Computed values

bare W(110), Mo(CO)6 adsorbed on a full inhibitor layer of pyridine (bound by pyridine → C5H4N* + ½ H2; 4.7 per nm²), less one molecule per cell,, 1.48 nm² cell
functional: rev-vdW-DF2//r2SCAN+rVV10
remark: not checked against measurements
adsorption energy of the intact molecule, negative when bound: -0.72 eV

Si30C10O55H30 supercell representing OSG (SiCOH) with 1 terminal methyl per 3 Si, reaction Si-CH3 + H2O → Si-OH + CH4 of one molecule with one Si-CH3 bond, averaged over 3 representative bonds
functional: rev-vdW-DF2 on r2SCAN+rVV10 geometries
remark: barely checked against measurements; the glass is a bond-switching model; probably about 0.2 eV too low, to judge by coupled cluster on molecules
TS energy (relative to the isolated molecule and bare glass): 1.74 eV
energy barrier relative to the most stable pre-reaction complex at the bond: 2.12 eV

InAs (F-43m) at a substitutional Se doping level of 6.6×10²⁰ cm⁻³ (As-site dopant fraction x = 3.7%), periodic doping, neutral charge state, lattice vectors held at pristine r2SCAN+rVV10 values, SOC off
functional: LAK on r2SCAN geometries
remark: the same calculation in HSE06 missed its lab check
optical bandgap increase with E_F raised rigidly in the undoped host bands to give the same electron count: 1.333 eV
optical mass m_opt of the unperturbed host bands filled to the same electron concentration: 0.253 m_0
unscreened plasma energy of the undoped host in the rigid-band approximation at the same electron concentration: 1.89 eV

hcp Ru in P63/mmc, In on Ru's site
functional: PBEsol
remark: this method missed its lab check
defect relaxation volume: 5.6 Å3
formation energy sensitivity to equibiaxial tensile strain in the (001) plane, ∂E_form/∂ε: -126 meV/%
strain coefficient of the formation energy for uniaxial stress along [100], tension positive: -46 meV/%

one Fe atom on free-standing pristine monolayer 1H-MoTe2, where it lands
functional: r2SCAN+rVV10
remark: this method missed its lab check
out-of-plane distance from the center plane of the sheet: 3.29 Å

neutral H atom interacting with a neutral Hg atom in vacuum, b = 0 trajectory on the lowest electronic state found, as a function of relative translational energy
functional: scalar-relativistic Hartree-Fock
remark: not checked against measurements
minimum internuclear distance at a collision energy of 1000 eV: 0.2277 Å
minimum internuclear distance at a collision energy of 3000 eV: 0.1327 Å

hydroxylated α-Al2O3(0001) (15.3 bridging OH/nm²), Ga atom (bonded to C, and to O of the surface) of intact adsorbed GaMe, 0.73 nm⁻² coverage
functional: HSE06 ΔSCF on r2SCAN+rVV10 geometries
remark: its lab check passed, but had no case like this; its calibration, in a metal, may not carry over
Ga 2p3/2 XPS binding energy referred to the vacuum level of the surface before adsorption and calibrated to a single measured peak: 1121.59 eV

monoclinic HfO2 in P21/c, La on Hf's site next to interstitial H, charge -1, spin 1/2, about C1 symmetry, nucleus: Hf with 7 O at 2.04 to 2.24 Å, 5.64 Å from the atom with the most spin
functional: HSE06
remark: hardly checked against measurements for such a metal; this charge is never the stable one; the orbital term is left out, and may be large; the isotropic part lacks core polarization
¹⁷⁷Hf principal hyperfine coupling constant (smallest in magnitude): 13.2 MHz
principal component of A(¹⁷⁷Hf) with the second-largest magnitude: 14.1 MHz
¹⁷⁷Hf A-tensor eigenvalue of largest magnitude: 14.5 MHz

the gas-phase reaction La(OEt)3 + H2O → La(OH)(OEt)2 + EtOH
functional: CCSD(T)//PBE0-D3(BJ)
remark: not checked against measurements
reaction enthalpy ΔH_r at T = 298 K: 8.9 kJ/mol

amorphous-phase InGaZnO4, O atom (bonded to 2 In and 1 Ga; 2.71 Å from the defect) at an O vacancy holding one H (charge +1; as H on metal; the missing O was bonded to 3 In and 1 Zn; nearest metals In at 2.1 Å, In at 2.3 Å, In at 2.4 Å, Zn at 2.4 Å and Zn at 3.0 Å)
functional: r2SCAN
remark: such values missed their lab check; a learned potential made the glass
¹⁷O QCC (C_Q): 2.93 MHz
quadrupolar asymmetry: 0.11

Ba2TiO4 in the Ruddlesden-Popper structure, (001) film at 0% biaxial strain, space group Fmm2, the ideal Ruddlesden-Popper cell's axes a ≤ b
functional: PBEsol
remark: not checked against measurements; functionals disagree on whether it's polar; the cell is polar, so this may be a frozen ferroelectric's response
ionic polarization P_ion (nominal charges): 7.0 μC cm⁻²

neutral Nb atom interacting with a neutral Lu atom in vacuum, b = 0 trajectory on the lowest electronic state found, as a function of relative translational energy
functional: scalar-relativistic MP2
remark: not checked against measurements; less sure, as one determinant describes the pair poorly
minimum internuclear distance at a collision energy of 1 eV: 1.818 Å

tetragonal (P42/nmc) ZrO2 with Ge on 6.25% of the cation sites, clamped to the polar phase's (001) plane at +1% biaxial strain, in its own lowest orientation, one quasi-random Zr30Ge2O64 cell
functional: PBEsol
remark: not checked against measurements; the tetragonal cell is distorted, and is tetragonal only on average
average high-frequency dielectric constant ε_∞: 5.39

gas-phase reaction CHCCCH → CHCCC + H
functional: ωB97M-V//PBE0-D3(BJ) in PySCF
reaction enthalpy Δ_rH at T = 298 K: 540.6 kJ/mol

dissociative electron attachment to gas-phase MoF5(OH) yielding MoF4(OH)⁻ + F
functional: B2GP-PLYP-D3(BJ)//ωB97X-D3(BJ)
remark: not checked against measurements
minimum energy thermochemically required for the reaction at 0 K: 0.66 eV

the aqueous cleavage of the Si-N bond of Si(NH2)2F-NHSiH3 (a cluster model of silicon nitride) by NH2OH (by its O), 3 further explicit waters, etchant at 1 mol/L, associative path
functional: ωB97M-V/SMD//B3LYP-D4
remark: this method missed its lab check
ΔG of adduct intermediate IM4 with respect to the separate reactants at 25 °C: 8.8 kJ/mol
Gibbs energy of the fifth transition state relative to the separated reactants (Si-O forms, 25 °C): 39.1 kJ/mol
G_rel of the 5th intermediate (adduct, T = 25 °C, referenced to separated reactants): -40.0 kJ/mol
INT6 adduct free energy at 25 °C referenced to infinitely separated reactants: 15.0 kJ/mol
free energy of the seventh intermediate, an adduct, with respect to the isolated reactants at 25 °C: 4.6 kJ/mol
Gibbs energy of the eighth transition state relative to the separated reactants (Si-N breaks, 25 °C): 6.5 kJ/mol

an O vacancy near the interface of Al2O3 on GaN(0001), 3.2 Å into the amorphous Al2O3 from interface 2, the N face, (000-1), of GaN against Al2O3, at a site bonded to 3 Al
functional: HSE06
remark: one site in one model; includes a wider rearrangement of the stack; not converged with the cell's size; a lower structure may be missing; this method missed its lab check
effective correlation energy U for defect charge q = +1: 0.35 eV

methylated amorphous SiO2 (a model of SiOCH), with 2.8 Si-CH3 and 1.4 OH per nm², reaction CHO2* + H2 → HCOOH + H* at a full inhibitor layer of HCOOH (bound by HCOOH + OH* → CHO2* + H2O; 1.4 per nm²), 1.45 nm² cell, gas at 10 Pa
functional: transition-state theory on ωB97M-V//r2SCAN+rVV10
remark: r2SCAN+rVV10 missed its lab check on layers' densities and losses; one patch of a glass that a learned potential made; the slab may have a lower form
Arrhenius activation energy of the surface reaction starting from the adsorbed state at 250 °C: 2.03 eV
log10 of the first-order rate constant for reaction of the adsorbed species, in s⁻¹, at 250 °C: -10.5
log10 of the rate constant of the reverse reaction in s⁻¹ at 250 °C: 0.1
base-10 logarithm of the reactive sticking coefficient, 250 °C: -22.5

wurtzite AlN with 37.5% Mg and 12.5% W on the cation sublattice, zero external stress, random alloy modelled by one Al24Mg18W6N48 SQS
functional: r2SCAN+rVV10
remark: not checked against measurements
a-axis lattice parameter: 3.270 Å
cell length c: 4.993 Å

CH2CHCH2-covered Ni-terminated δ-Ni2Si(100), indexed with b < a < c, surface cell area 1.05 nm²
functional: optB88-vdW//rev-vdW-DF2
remark: not checked against measurements; a forced packing, past saturation
adsorbate formation energy averaged over the layer, 7.6 nm⁻², with chemical potentials set by CH4(g) and H2(g): 3.27 eV

aqueous cleavage of the Si-O bond of Si(OH)2F-OSiH3 (a cluster model of SiO2) by water (helped by acetic acid), microsolvated by 3 extra waters, 1 mol/L etchant, associative route
functional: PBE0-D3(BJ)/SMD//B3LYP-D4
remark: this method missed its lab check; in ωB97M-V/SMD it lies below a neighboring minimum, so is no barrier from that side
ΔG(separated reactants → H-transfer TS3) at 25 °C: 48.2 kJ/mol

CH3F adsorbed on Al/Co-terminated CoAl(110)
functional: detailed balance with unit sticking on r2SCAN+rVV10//rev-vdW-DF2
remark: the same calculation in rev-vdW-DF2 missed its lab check on binding energies; the slab's lower magnetic state isn't used
log10 of the desorption rate constant in s⁻¹ at 200 °C: 12.1
log10 of the desorption rate constant in s⁻¹ at 300 °C: 12.4
log10 of the desorption rate constant in s⁻¹ at 400 °C: 12.5

Rh(CH2CHCH2)(CO)2 + HCOOH → Rh(HCOO)(CO)2 + CH3CHCH2 TS (protolysis, gas phase), singlet PES
functional: ωB97X-D3(BJ)
distance between the Rh and C atoms of the bond being broken: 2.17 Å
Rh-C Mayer bond order (breaking bond): 0.83
distance between the H and O atoms of the bond being broken: 1.20 Å
H-O Mayer bond order (breaking bond): 0.47
r(Rh–O) for the bond being formed: 2.12 Å
MBO(Rh···O) for the bond being formed: 0.33

amorphous In-Zn oxide (In:Zn = 1:5), Zn atom (neighbours O at 1.89, 1.95 and 2.01 Å; H at 1.71 Å; nearest metal Zn at 2.75 Å; 1.71 Å from the defect) at an O vacancy holding two H (charge 0; as two H on metals; the missing O was bonded to 1 In and 3 Zn; nearest metals Zn at 2.0 Å, Zn at 2.1 Å, In at 2.4 Å, Zn at 2.6 Å and Zn at 2.6 Å)
functional: HSE06 on r2SCAN geometries
remark: such values missed their lab check; a learned potential made the glass; the sign means little, as η is near 1
⁶⁷Zn quadrupole coupling constant (C_Q): -15.9 MHz
quadrupolar asymmetry: 1

monoclinic ZrO2 in P21/c, interstitial C, charge +1, spin 1/2, about C1 symmetry, nucleus: O with 1 C at 1.40 Å and 3 Zr at 2.18 to 2.35 Å, 1.4 Å from the atom with the most spin
functional: HSE06
remark: this charge is never the stable one
site-projected net spin of p character (PAW sphere): 0.052 electrons

EtSH adsorbed on Ge(100)-(2×1), with one Cl on each dimer atom, intact molecule, surface coverage 0.78 nm^-2
functional: r2SCAN+rVV10
minimum nonbonded H(ads)···Cl(surf) distance: 2.86 Å

Mo (110), bare, reaction RuCp2 → Ru(C5H5)* + C5H5* (RuCp2 = bis(cyclopentadienyl)ruthenium), 1.12 nm² supercell
functional: optB88-vdW//r2SCAN+rVV10
remark: not checked against measurements
energy change of reaction from isolated reactants to adsorbed products: -4.07 eV

an isolated pair of neutral V and Kr atoms, lowest electronic state found, spin-unrestricted
functional: scalar-relativistic Hartree-Fock
remark: unlike r2SCAN's
2M_S at R = 1.8 Å: 3
2M_S at R = 2.8 Å: 3
2M_S at R = 3 Å: 3

oxygen adsorption system on fcc rhodium (110) with one adsorbed atom per cell, simulation cell covering 123 Å² of surface
functional: r2SCAN
average Rh-O bonding distance, added atoms to substrate atoms: 1.86 Å

an isolated pair of neutral Sn and Xe atoms, lowest electronic state found, relative to the separate atoms
functional: scalar-relativistic CCSD(T)
remark: not checked against measurements
E_int at R = 2.4 Å: 2.023 eV
E_int at R = 2.6 Å: 0.900 eV
E_int at R = 2.8 Å: 0.345 eV
E_int at R = 3 Å: 0.082 eV
E_int at R = 3.25 Å: -0.048 eV

pseudomorphic Zr/c-TaN(100) with a clean substrate surface, 3 ML
functional: r2SCAN+rVV10
remark: includes a change of the substrate itself; a soft, vacancy-free slab, unlike the real crystal; the slab's layers can slide, which moves energies by 0.2 eV
work function Φ: 3.98 eV
minimum first-layer–substrate N distance: 2.43 Å
size of the outermost atomic layer's Hirshfeld spin moment, per atom: 0.48 μ_B
d-band center of the topmost atomic layer (E_F = 0): 1.43 eV

gas-phase reaction GeH3(iPr) → GeH3 + iPr
functional: a collision-limit estimate on r2SCAN-D4//PBE0-D3(BJ)
remark: not checked against measurements
upper bound on log10(k∞/s⁻¹) at 200 °C: -10.5
upper bound on log10(k∞/s⁻¹) at 300 °C: -5.4
upper bound on log10(k∞/s⁻¹) at 400 °C: -1.8